{"formula": "amorphous 2:1:1 indium-gallium-zinc oxide", "case": "In atom (neighbours O at 2.06, 2.07, 2.07 and 2.13 Å; nearest metal In at 3.24 Å; 2.23 Å from the defect) at an O vacancy (charge +2; the missing O was bonded to 3 In; nearest metals In at 2.2 Å, In at 2.5 Å, Ga at 2.7 Å, Zn at 2.7 Å and Zn at 2.8 Å)", "xc": "LAK ΔSCF on r2SCAN geometries", "remark": "not checked against measurements; a learned potential made the glass; includes a lasting rearrangement of the glass; without the cell's charged background, about 0.2 eV higher per unit of positive charge", "ΔBE(In 3d) relative to the In mean in the defect-free film [eV]": 0.68}
{"formula": "bare (111) face of copper", "case": "bis(ethylcyclopentadienyl)ruthenium adsorbed on a full inhibitor layer of 2,2,6,6-tetramethyl-3,5-heptanedione (enol) (bound by Hthd → C11H19O2* + ½ H2; 1.3 per nm²), surface cell area 1.48 nm²", "xc": "r2SCAN+rVV10", "remark": "the inhibitors move aside, over an unknown barrier", "shortest carbon–hydrogen distance, from the molecule to an inhibitor [Å]": 2.50, "precursor Ru height relative to the top of the undisturbed layer (highest heavy atom) [Å]": 0.5, "net Bader charge of the adsorbed molecule [e]": -0.01}
{"formula": "gaseous PMe2(OtBu)⁺", "case": "doublet, cation of: (tert-butoxy)dimethylphosphine", "xc": "ωB97X-D3(BJ)", "charge on the P atom from Hirshfeld population analysis (HPA) [e]": 0.49, "net charge on each methyl ligand from Hirshfeld population analysis [e]": 0.16, "OtBu Hirshfeld charge [e]": 0.20, "spin population (Hirshfeld) of the phosphorus atom": 0.63, "Hirshfeld spin population ρ_spin of each coordinated methyl group": 0.09, "Hirshfeld spin population on the tert-butoxide ligand": 0.17}
{"formula": "NiSi", "sg": "Pnma", "case": "(102) surface, outer planes as cut: Si/Ni/Si/Si at depths of 0.0/0.1/0.3/0.4 Å, axes: 5.2 × 3.4 × 5.6 Å", "xc": "RPBE//rev-vdW-DF2", "remark": "not checked against measurements", "WF [eV]": 4.57, "observed": "NiSi (Pnma): work function 4.82 eV"}
{"formula": "Mg-substituted rutile TiO₂ (8-f.u. supercell, 1 Mg_Ti, 1 oxygen vacancy)", "case": "(110) film with in-plane lattice fixed to MoO₂, most favorable arrangement found, P1 symmetry, a ≤ b in the ideal rutile frame", "xc": "PBEsol on r2SCAN+rVV10 geometries", "remark": "not checked against measurements; for one orientation of the dopants", "mean Born effective charge Z*aa of Mg [e]": 2.28, "mean Born effective charge Z*bb of Mg [e]": 2.33, "mean Born effective charge Z*cc of Mg [e]": 2.41, "mean Born effective charge Z*aa of Ti [e]": 4.96, "mean Born effective charge Z*bb of Ti [e]": 4.94, "mean Born effective charge Z*cc of Ti [e]": 6.29}
{"formula": "an isolated pair of neutral Mn and Cu atoms", "case": "lowest electronic state found, relative to the separate atoms", "xc": "scalar-relativistic LDA", "remark": "not checked against measurements", "interatomic potential at 0.6 Å [eV]": 602.5, "interatomic potential at 0.7 Å [eV]": 336.8, "interatomic potential at 0.8 Å [eV]": 198.8, "interatomic potential at 0.9 Å [eV]": 120.1, "interatomic potential at 1 Å [eV]": 72.88, "interatomic potential at 1.1 Å [eV]": 44.41}
{"formula": "hexagonal Au1 Cd1 La1", "sg": "P6̄2m, No. 189", "case": "r2SCAN-relaxed structure", "xc": "GGA-PBEsol", "ρλ along the a axis at constant λ [×10⁻¹⁶ Ω m²]": 18.8, "(ρ₀λ)_c, constant mean free path [×10⁻¹⁶ Ω m²]": 12.3, "resistivity × mean free path (constant MFP, based on direction-averaged conductivity) [×10⁻¹⁶ Ω m²]": 16.0}
{"formula": "diffusion of the Co vacancy along the Σ3 (112)[1-10] symmetric tilt grain boundary in fluorite CoSi2", "xc": "r²SCAN", "remark": "not checked against measurements", "defect segregation energy with respect to bulk CoSi₂ (negative = bound) [eV]": -0.82}
{"formula": "NH₂CH₂CH₂NH₂* dissociation to NH₂CH₂CH₂NH* + H* on the NiAl(110) surface exposing both Al and Ni", "xc": "r2SCAN+rVV10//rev-vdW-DF2", "remark": "the same calculation in rev-vdW-DF2 missed its lab check", "activation energy from the adsorbed reactant [eV]": 0.88, "Ea,app (from the gas-phase reactant) [eV]": -0.83}
{"formula": "CH₃NC(CH₃)(O)NCH₂_ads on cobalt (0001)", "xc": "rev-vdW-DF2", "remark": "this method missed its lab check", "formation energy with CH₄(g), NH₃(g), H₂O(g) and H₂(g) as reference species [eV]": 4.49}
{"formula": "the gas-phase ion-pair formation e⁻ + BCl2(NH2) → BCl2⁺ + NH2⁻ + e⁻", "xc": "CCSD(T)//ωB97X-D3(BJ)", "remark": "not checked against measurements", "Eth (thermochemical, 0 K) [eV]": 12.37}
{"formula": "Zn + Y system (two neutral atoms in free space)", "case": "lowest electronic state found, relative to the separated-atom limit", "xc": "scalar-relativistic Hartree-Fock", "remark": "not checked against measurements", "interatomic potential at 1.2 Å [eV]": 58.20, "interatomic potential at 1.3 Å [eV]": 39.94, "interatomic potential at 1.4 Å [eV]": 27.81, "interatomic potential at 1.5 Å [eV]": 19.71, "interatomic potential at 1.6 Å [eV]": 14.21, "interatomic potential at 1.8 Å [eV]": 7.649}
{"formula": "unsupported (110) nanosheet comprising 8 cationic layers of m-Hf₀.₅Zr₀.₅O₂ (P21/c)", "case": "interleaved Hf and Zr planes, top and bottom surfaces each with 4 H₂O adsorbed per 38 Å² cell", "xc": "LDA on r2SCAN+rVV10 geometries", "remark": "not checked against measurements", "excess energy over the bulk monoclinic (P21/c) polymorph and free H₂O molecules at 0 K [meV per cation]": -336.8, "bulk energy of the parent phase with respect to monoclinic P21/c bulk [meV per cation]": 0.3}
{"formula": "cubic Y₂O₃", "sg": "Ia3̄, No. 206", "case": "V_O, q = -1, S = 1/2, approximately C1 symmetry", "xc": "r2SCAN on HSE06 geometries", "total oxygen spin population [electrons]": 0.38, "total yttrium spin population [electrons]": 0.62}
{"formula": "freestanding anatase (I41/amd) TiO₂ (112) slab with 6 cation layers", "case": "unpassivated", "xc": "r2SCAN+rVV10", "remark": "the same calculation in HSE06 missed its lab check; the k-mesh can miss a band edge", "ionization energy from the bulk VBM averaged over both surfaces [eV]": 8.18}
{"formula": "CH2CHCCH adsorbed on Al-terminated θ-CuAl2(001)", "xc": "rev-vdW-DF2", "zero-point energy change on adsorption (ΔZPE) [eV]": 0.02, "total net Bader charge summed over the adsorbate atoms [e]": -2.61, "work function change upon adsorption at one adsorbate per 1.46 nm² [eV]": 0.09, "ω_max of the adsorbate (harmonic) [cm-1]": 2993}
{"formula": "amorphous In-Ga-Zn oxide (In:Ga:Zn = 1:1:4)", "case": "Zn atom (bonded to 4 O at 1.92 to 2.03 Å), defect-free, quenched sample 4", "xc": "LAK on r2SCAN geometries", "remark": "such values missed their lab check; a learned potential made the glass", "C_Q(⁶⁷Zn) [MHz]": 21.5}
{"formula": "O-deficient, La-doped monoclinic Hf₀.₇₅Zr₀.₂₅O₂ (P21/c), 12.5% of cation sites holding La and 3.12% of O sites empty for charge neutrality", "case": "cell and ions relaxed to zero stress, single Hf₂₁Zr₇La₄O₆₂ SQS cell", "xc": "r2SCAN+rVV10", "monoclinic angle β [degrees]": 98.4, "unit-cell volume per cation site [Å3]": 35.83}
{"formula": "gaseous Ge2H6", "case": "name: digermane", "xc": "ωB97M-V//ωB97X-D3(BJ)", "remark": "the ion is at best metastable", "weight of Ge-centered 4p orbitals in the relaxed anion's excess-electron orbital [%]": 50, "weight of Ge-centered 4s orbitals in the relaxed anion's excess-electron orbital [%]": 26, "weight of H-centered 1s orbitals in the relaxed anion's excess-electron orbital [%]": 21, "RMS radius of the excess-electron orbital in the relaxed anion [Å]": 2.6}
{"formula": "SF4 adsorbed on a free monolayer of MoS2", "case": "coverage 0.72 per nm², intact", "xc": "r2SCAN+rVV10", "shortest non-bonded adsorbate S to surface S distance [Å]": 3.21, "largest adsorption-induced change in S-F bond length [Å]": 0.008}
{"formula": "Bi on Ga's site in free-standing monolayer GaS", "xc": "r2SCAN+rVV10", "remark": "such values missed their lab check", "charge-state transition level (2+/1+) referenced to the VBM [eV]": -0.12, "charge-state transition level (2+/1+) under the CBM [eV]": 2.92, "ε(+2/+1) vs. vacuum [eV]": -6.61, "charge-state transition level (1+/0) referenced to the VBM [eV]": 0.47, "charge-state transition level (1+/0) under the CBM [eV]": 2.33, "ε(+1/0) vs. vacuum [eV]": -6.02}
{"formula": "the gas-phase dissociation SiI3⁻ → SiI2 + I⁻", "xc": "ωB97M-V//ωB97X-D3(BJ)", "remark": "not checked against measurements", "ΔE of dissociation at 0 K [eV]": 1.81}
{"formula": "4H-SiC", "case": "(V_C–F_C) defect complex, 4H, q = +3, C1 defect symmetry", "xc": "r²SCAN", "length of the shortest F–Si bond at the defect center [Å]": 1.835, "total spin magnetic moment [μ_B]": 0}
{"formula": "ligand-exchange equilibrium [Sn(OH)₄(H₂O)₂] + HF ⇌ [SnF(OH)₃(H₂O)₂] + H₂O in water", "xc": "PBE0-D3(BJ)/SMD//B3LYP-D4 with no outer waters", "remark": "not checked against measurements, and ωB97M-V/SMD's mean absolute error on binding constants is 8.1 log units", "logarithm of the equilibrium constant (log_10 K) at 25 °C": 8.3}